r²SCAN+rVV10 run on PtSnO4 [C2/m], 119Sn Mössbauer spectrum finished: Sn isomer shift relative to CaSnO3 or SnO2 = 0.57 mm/s, nuclear quadrupole splitting of Sn = -1.37 mm/s, tin electric field gradient (Vzz) = 16.4 ×10²¹ V/m², Sn-site field-gradient asymmetry parameter = 0.17
r²SCAN+rVV10 run on AgMg2SnSe4 [I-42m], 119Sn Mössbauer spectrum finished: Sn isomer shift relative to CaSnO3 or SnO2 = 2.93 mm/s, nuclear quadrupole splitting of Sn = 0.23 mm/s, tin electric field gradient (Vzz) = -2.77 ×10²¹ V/m², Sn-site field-gradient asymmetry parameter = 0.00